Simulation summary

* surface reaction SiHOC(CF3)(CHC(CF3)(O))(ads) → hfac(ads) + SiH(ads) on Cu(111), hfac: hexafluoroacetylacetonate: harmonic transition-state theory on rev-vdW-DF2 (remark: this method missed its lab check on barriers) log10 of the rate constant of the forward reaction in s⁻¹ at 200 °C 8.0, log10 of the rate constant of the forward reaction in s⁻¹ at 300 °C 9.0, log10 of the rate constant of the forward reaction in s⁻¹ at 400 °C 9.7, log10 of the reverse rate coefficient in s⁻¹ per surface site at 300 °C, for unit coverages of the reacting species 11.6
* reaction CH3NC(CH2)NCH3* + O* → CH3NC(CH2)NCH2* + OH* on the Ru(10-11) surface: harmonic transition-state theory on rev-vdW-DF2 (remark: this method missed its lab check on barriers) log10 of the forward rate constant in site⁻¹ s⁻¹ at 200 °C and unit coverages -0.4, log10 of the forward rate constant in site⁻¹ s⁻¹ at 300 °C and unit coverages 1.9, log10 of the forward rate constant in site⁻¹ s⁻¹ at 400 °C and unit coverages 3.5, log10 of the reverse rate coefficient in s⁻¹ per surface site at 300 °C, for unit coverages of the reacting species 4.9